Calculated properties

| Crystal | System | Theory | Remark | Result |
|---|---|---|---|---|
| amorphous HfO₂ surface with F at an areal density of 6.7 atoms/nm² | O atom (bonded to H and C; donating an H bond to F) of intact adsorbed HCOOH, coverage 0.84 × 10¹⁴ cm⁻² | r²SCAN ΔSCF on r²SCAN+rVV10 geometries | its lab check passed, but had no case like this; one small patch, and a learned potential made the glass; the surface is metastable, as it has a lower form; at best metastable, as a reacted form is lower; a bond of the surface opens; less sure, as electrons probably drifted into a level that the hole pulls down | O 1s core-level binding energy (CLBE, from the surface's pre-adsorption vacuum level, aligned to one measured peak) 539.94 eV; binding energy offset of the oxygen 1s photoemission peak from the substrate's own peak 4.31 eV; O 1s final-state shift vs. the substrate line 1.77 eV |
| β-Si₃N₄(0001) with 6.0 × 10¹⁴ NH₂/cm² and 6.0 × 10¹⁴ NH/cm² | etch step (*N)2(*NH)SiCl + HF(g) → (*N)(*NH)SiClF + *NH (HF breaking the Si-N back bond (to *N)), in-plane cell area of 1.50 nm² | HSE06-D3(BJ)//r²SCAN+rVV10 | r2SCAN+rVV10 missed its lab check on barriers; a higher saddle may lie on the way; the saddle covers only a later part of the step; the saddle covers only part of the step | activation energy of the reverse reaction 0.73 eV |
| surface reaction Rh(hfac)(CO)₂* -> Rh(hfac)(CO)* + CO* over the (111) facet of Rh precovered with 7.6 H per nm² | 1.57 nm² cell, hfac: hexafluoroacetylacetonate | optB88-vdW//rev-vdW-DF2 | the same calculation in rev-vdW-DF2 missed its lab check on clean surfaces' barriers; the barrier may be too high, as the path starts above the reactants' lowest state | intrinsic activation energy of the surface step, from the adsorbed reactant 0.32 eV; transition-state energy relative to the gas-phase reactant -2.78 eV; change in apparent activation energy relative to the clean surface, both measured from the gas phase 0.26 eV |
| α-Al₂O₃ (0001) (hydroxylated, bridging OH: 15.3 nm⁻²) | C atom (bonded to 2 H, O and C; one of 5 alike) of intact adsorbed Nb(OEt)5, coverage 0.73 × 10¹⁴ cm⁻² | r²SCAN+rVV10 | - | d_C-H 1.10 Å; d_C-O 1.41 Å; interatomic distance between bonded C atoms 1.52 Å; height relative to the topmost heavy atom of the surface before adsorption 3.3 Å |
| Si-O bond scission in SiF₃-OGa(OH)₂(H₂O) (Ga silicate cluster model) by aqueous F⁻ | 1 M etchant, 3 more waters treated explicitly, associative channel | ωB97M-V/SMD//B3LYP-D4 | this method missed its lab check; the metal has fewer neighbors than in many solids, so may react far more easily than its film; the metal may hold too few waters; forms with a further bridge, which can be much lower, were left out | effective activation Gibbs energy at 25 °C (maximum rise above the lowest preceding minimum, reactants included) 31.8 kJ/mol; decadic logarithm of the Eyring–Polanyi rate per bond in s⁻¹ at 25 °C with etchant at 1 mol dm⁻³ 7.2 |
| α-cristobalite SiO₂(101) with 4.9 Q³ silanols/nm² | Si atom (in ClH3NSi; bonded to H, N and Cl, and to O of the surface) of the adsorbed product of the step O-SiHCl2* + NH3 → O-SiHCl(NH2)* + HCl (earlier: SiHCl3 binds at O-H and loses Cl as HCl), coverage 0.61 × 10¹⁴ cm⁻² | r²SCAN ΔSCF on r²SCAN+rVV10 geometries | its lab check passed, but had no case like this; the product may have lower forms | Si 2p3/2 core-level binding energy (CLBE, from the surface's pre-adsorption vacuum level, aligned to one measured peak) 108.45 eV; binding energy offset of the silicon 2p3/2 photoemission peak from the substrate's own peak -0.19 eV; initial-state component of the Si 2p3/2 binding energy shift with respect to the substrate line -0.13 eV; Si 2p3/2 final-state shift vs. the substrate line -0.06 eV |
| interstitial oxygen near the interfaces of a HfO₂/SiO₂ bilayer dielectric on Si(110) | 4.1 Å into the amorphous HfO2 from interface 3, the second interface of SiO2 with HfO2, bonded to 2 Hf + 1 O at charge 0, bonded to 3 Hf at charge -2 | HSE06 | one site in one model; shallow levels aren't counted; the defect moves or rebonds away from this site; its depth differs with its charge | q for all EF within the Si band gap -2 e |
| amorphous In-Ga mixed oxide with a molar In-to-Ga ratio of 1:5 | Ga atom (neighbours O at 1.89, 1.90 and 1.92 Å; H at 1.54 Å; nearest metal Ga at 3.10 Å; 1.54 Å from the defect) at interstitial H (charge -1; as H on metal; nearest metals Ga at 1.5 Å, In at 2.5 Å, Ga at 2.8 Å, Ga at 2.9 Å and Ga at 3.2 Å) | r²SCAN ΔSCF | not checked against measurements; a learned potential made the glass; usually not the lowest form at this charge; without the cell's charged background, about 0.2 eV higher per unit of positive charge | XPS chemical shift ΔEb of the Ga 2p level relative to its mean in the defect-free film -0.11 eV |